Computed values

According to r²SCAN, Rh2Cu3Zn3 [Pmmm] has an electrical resistivity along the a axis at 300 K of 6.5 μΩ·cm, an electrical resistivity along the b axis at 300 K of 7.3 μΩ·cm and a resistivity ρ_c at T = 300 K of 7.1 μΩ·cm.

At the r2SCAN with spin–orbit coupling level, valence-band holes in okayamalite (Ca2SiB2O7) (remark: The holes are so heavy that they may hop rather than move in bands, which the calculation assumes) shows a 900 K Seebeck coefficient when doped to 1e+18 carriers per cubic centimeter of 902 uV/K, a 900 K Seebeck coefficient when doped to 1e+19 carriers per cubic centimeter of 704 uV/K, a 900 K Seebeck coefficient when doped to 1e+20 carriers per cubic centimeter of 506 uV/K and a 900 K Seebeck coefficient when doped to 1e+21 carriers per cubic centimeter of 308 uV/K.

At the r²SCAN level, Sr2Sn [Pnma] shows a Fröhlich coupling constant α for electrons of 0.520, an electron polaron binding energy of 7.7 meV, a conduction-band polaron mass of 0.25 m0, a Frohlich coupling strength for holes of 0.774, a polaron binding energy E_p (holes) of 12 meV and a m_pol (holes) of 0.46 m0.

According to r²SCAN, KCuZrSe3 [Cmcm] has a frequency of the highest polar LO mode of 249 1/cm.

At the r2SCAN with spin–orbit coupling level, valence-band holes in Ca3Ge2As4 [P21/c] (remark: The undoped crystal's own electrons and holes change the coefficient by 10 μV/K or more up to 10¹⁸ per cm³ at 900 K, and the second set's often at heavier doping and lower temperature too. Those values hang on the gap, and on giving electrons and holes the same relaxation time. r2SCAN usually makes a gap too narrow. In the DFT code and without spin-orbit coupling, HSE06 gives these bands a gap of 1.22 eV) shows a 600 K Seebeck coefficient when doped to 1e+18 carriers per cubic centimeter of 517 uV/K, a 600 K Seebeck coefficient when doped to 1e+19 carriers per cubic centimeter of 321 uV/K, a 600 K Seebeck coefficient when doped to 1e+20 carriers per cubic centimeter of 144 uV/K and a 600 K Seebeck coefficient when doped to 1e+21 carriers per cubic centimeter of 67 uV/K.

According to r2SCAN+rVV10 and r2SCAN, ordered Sn0.75Ge0.25Se [Pm] has a peak electromechanical coupling k² of the shear thickness mode of 1.4 %, a largest effective transverse piezoelectric coefficient of a clamped film of 0.25 C/m² and a largest energy harvesting figure of merit e_31,f²/ε of 0.29 GPa.

According to r2SCAN with spin–orbit coupling, valence-band holes in zirconium tetrachloride [P2/c] has a 600 K Seebeck coefficient when doped to 1e+18 carriers per cubic centimeter of 782 uV/K, a 600 K Seebeck coefficient when doped to 1e+19 carriers per cubic centimeter of 583 uV/K, a 600 K Seebeck coefficient when doped to 1e+20 carriers per cubic centimeter of 386 uV/K and a 600 K Seebeck coefficient when doped to 1e+21 carriers per cubic centimeter of 192 uV/K.

At the HSE06 with spin–orbit coupling level, valence-band holes in Ba3Sc2O5S [P4/mmm] shows a peak thermoelectric power factor per relaxation time at 300 K of 8.2 ×10¹⁰ W/(m K² s), a peak thermoelectric power factor per relaxation time at 600 K of 23 ×10¹⁰ W/(m K² s) and a peak thermoelectric power factor per relaxation time at 900 K of 34 ×10¹⁰ W/(m K² s).

At the HSE06 level, Au2SnF8 [P-1] shows an ε_inf of 3.06, an optical refractive index of 1.75, a n_max − n_min of 0.450, an optical reflectivity at photon energies below E_g of 0.074 and an electronic polarizability volume of 15.2 Å³ per formula unit.

At the r2SCAN with spin–orbit coupling level, valence-band holes in tristrontium tungstate [C2/m] shows a peak thermoelectric power factor per relaxation time at 300 K of 13 ×10¹⁰ W/(m K² s), a peak thermoelectric power factor per relaxation time at 600 K of 24 ×10¹⁰ W/(m K² s) and a peak thermoelectric power factor per relaxation time at 900 K of 27 ×10¹⁰ W/(m K² s).

At the r²SCAN level, scandium carbodiimide [R-3c] (T = 600 K) shows a cutoff frequency for 50% of the phonon heat transport in 100 nm grains of 93 1/cm and a cutoff frequency for 90% of the phonon heat transport in 100 nm grains of 294 1/cm.

At the r2SCAN+U and HSE06 level, Ni15Ti4O24 [P-3m1] shows a frequency of the highest polar LO mode of 799 1/cm.

At the r2SCAN+U level, CaV3O5 [P21/m] shows a magnetic moment of 0.0 μB per atom.

According to r²SCAN, Hf3Ge2 [P4/mbm] has an a-axis thermal pressure coefficient at 300 K of 3.5 MPa/K, a compressive thermal stress along b per unit temperature rise in a fixed cell at 300 K of 3.5 MPa/K and a c-axis thermal pressure coefficient at 300 K of 3.2 MPa/K.

At the r2SCAN with spin–orbit coupling level, valence-band holes in natisite-type Na2TiGeO5 shows a 900 K Seebeck coefficient when doped to 1e+18 carriers per cubic centimeter of 771 uV/K, a 900 K Seebeck coefficient when doped to 1e+19 carriers per cubic centimeter of 572 uV/K, a 900 K Seebeck coefficient when doped to 1e+20 carriers per cubic centimeter of 374 uV/K and a 900 K Seebeck coefficient when doped to 1e+21 carriers per cubic centimeter of 175 uV/K.

According to r2SCAN+U, Y2NiRhO6 [P21/c] (T = 300 K) has an a-axis lattice thermal conductivity of 5.4 W/m-K, a lattice thermal conductivity along [010] of 6.1 W/m-K and a κ_lat (c axis) of 5.2 W/m-K.